DFT results

At the harmonic transition-state theory on rev-vdW-DF2 level, NH3(ads) → NH2(ads) + H(ads) on Mo(321) at a NH precoverage of 14.4 nm⁻² (slab cell with a surface area of 1.11 nm²) (remark: this method missed its lab check on clean surfaces' barriers; the search may have missed a lower arrangement of the layer; any barrier to entering the layer is left out) shows a common logarithm of the reaction probability per surface collision from the gas phase at 300 °C, layer blocking not included of -0.9.
At the harmonic transition-state theory on RPBE//rev-vdW-DF2 level, HCOOH(ads) → COOH(ads) + H(ads) on Ru(0001) at a C2H5 precoverage of 4.9 nm⁻² (slab cell with a surface area of 1.02 nm²) (remark: the layer has a lower arrangement that the search missed; the search may have missed a lower arrangement of the layer; the barrier may be far too high, as the top wasn't joined to the reactant; any barrier to entering the layer is left out; no saddle, as the path falls straight to the products) shows a common logarithm of the reaction probability per surface collision from the gas phase at 300 °C, layer blocking not included of -11.4.